DFT results

When an In atom (bonded to 4 O at 1.97 to 2.21 Å) in amorphous InGaZnO4 of low density (5.24 g/cm³) (defect-free, quenched sample 7) is calculated with r2SCAN with semicore states (remark: such values missed their lab check, which had only other elements; a learned potential made the glass; the sign means little, as η is near 1), the nuclear quadrupole interaction constant C_Q(¹¹⁵In) is 385 MHz. When an In atom (bonded to 6 O at 2.16 to 2.24 Å) in amorphous indium gallium zinc oxide with an atomic ratio of In:Ga:Zn = 4:2:3 (quenched sample no. 3, free of defects) is calculated with HSE06 on r2SCAN geometries (remark: such values missed their lab check, which had only other elements; a learned potential made the glass), the nuclear quadrupole interaction constant C_Q(¹¹⁵In) is -116 MHz. When an In atom (bonded to 5 O; 3.95 Å from the defect) at an O vacancy holding one H (charge +1; as H on metal; the missing O was bonded to 2 In and 1 Ga; nearest metals In at 2.0 Å, In at 2.2 Å, Ga at 2.9 Å, In at 3.3 Å and In at 3.9 Å) in amorphous indium gallium zinc oxide with an atomic ratio of In:Ga:Zn = 4:1:1 is calculated with LAK on r2SCAN geometries (remark: such values missed their lab check, which had only other elements; a learned potential made the glass; includes a lasting rearrangement of the glass), the nuclear quadrupole interaction constant C_Q(¹¹⁵In) is -193 MHz. We ran LAK on r2SCAN geometries on an In atom (with a share of the trapped electrons; neighbours O at 2.14 and 2.20 Å; nearest metal Zn at 2.62 Å; 3.81 Å from the defect) at an O vacancy holding one H (charge -1; as H on metal; the missing O was bonded to 1 Ga and 2 Zn; nearest metals Ga at 1.9 Å, Zn at 2.0 Å, Zn at 2.5 Å, Zn at 3.5 Å and Zn at 3.6 Å) in amorphous In-Ga-Zn oxide (In:Ga:Zn = 1:1:4) (remark: such values missed their lab check, which had only other elements; a learned potential made the glass; metals trap two of the electrons, and in HSE06 such forms are almost never as stable as charge +1; includes a lasting rearrangement of the glass) and found that its nuclear quadrupole interaction constant C_Q(¹¹⁵In) is 467 MHz and its quadrupole asymmetry parameter η is 0.78. We ran LAK on r2SCAN geometries on an In atom (neighbours O at 2.13, 2.16, 2.20, 2.26 and 2.57 Å; H at 1.79 Å; nearest metal Ga at 3.01 Å; 1.79 Å from the defect) at interstitial H (charge -1; as H on metal; nearest metals In at 1.8 Å, Ga at 1.8 Å, In at 3.1 Å, Ga at 3.1 Å and In at 3.4 Å) in amorphous indium gallium zinc oxide with an atomic ratio of In:Ga:Zn = 3:1:1 (remark: such values missed their lab check, which had only other elements; a learned potential made the glass; usually not the lowest form at this charge) and found that its nuclear quadrupole interaction constant C_Q(¹¹⁵In) is -305 MHz and its quadrupole asymmetry parameter η is 0.23. When an In atom (bonded to 6 O at 2.09 to 2.30 Å) in a-InZnO (In:Zn = 5:1) (quenched sample no. 1, free of defects) is calculated with r2SCAN (remark: such values missed their lab check, which had only other elements; a learned potential made the glass), the nuclear quadrupole interaction constant C_Q(¹¹⁵In) is -186 MHz and the quadrupole asymmetry parameter η is 0.07. We ran HSE06 on r2SCAN geometries on an In atom (bonded to 4 O at 2.06 to 2.16 Å) in a-InZnO (In:Zn = 2:1) (quenched sample no. 1, free of defects) (remark: such values missed their lab check, which had only other elements; a learned potential made the glass) and found that its nuclear quadrupole interaction constant C_Q(¹¹⁵In) is -368 MHz. We ran LAK on r2SCAN geometries on an In atom (bonded to 4 O at 2.06 to 2.13 Å) in a-InGaO (In:Ga = 3:1) (quenched sample no. 1, free of defects) (remark: such values missed their lab check, which had only other elements; a learned potential made the glass) and found that its nuclear quadrupole interaction constant C_Q(¹¹⁵In) is -181 MHz. When an In atom (bonded to 6 O at 2.05 to 2.41 Å) in a-InGaO (In:Ga = 1:2) (quenched sample no. 1, free of defects) is calculated with r2SCAN with semicore states (remark: such values missed their lab check, which had only other elements; a learned potential made the glass), the nuclear quadrupole interaction constant C_Q(¹¹⁵In) is -347 MHz. We ran r2SCAN with semicore states on an In atom (bonded to 5 O at 2.07 to 2.23 Å) (the lower in coupling of 2 such) in a-InGaO (In:Ga = 1:1) (quenched sample no. 3, free of defects) (remark: such values missed their lab check, which had only other elements; a learned potential made the glass) and found that its nuclear quadrupole interaction constant C_Q(¹¹⁵In) is -279 MHz. When an In atom (bonded to 6 O; 3.74 Å from the defect) at an O vacancy holding one H (charge +1; as H on metal; the missing O was bonded to 3 In; nearest metals In at 1.9 Å, In at 2.0 Å, In at 2.9 Å, In at 3.6 Å and In at 3.7 Å) in In2O3 in the amorphous phase is calculated with HSE06 on r2SCAN geometries (remark: such values missed their lab check, which had only other elements; a learned potential made the glass), the nuclear quadrupole interaction constant C_Q(¹¹⁵In) is 117 MHz. When an In atom (bonded to 6 O; 3.65 Å from the defect) at an O vacancy holding one H (charge +1; as H on metal; the missing O was bonded to 1 In and 3 Zn; nearest metals Zn at 2.0 Å, Zn at 2.0 Å, In at 2.4 Å, Zn at 2.4 Å and Zn at 3.2 Å) in a-InZnO (In:Zn = 1:3) is calculated with HSE06 on r2SCAN geometries (remark: such values missed their lab check, which had only other elements; a learned potential made the glass), the nuclear quadrupole interaction constant C_Q(¹¹⁵In) is -141 MHz.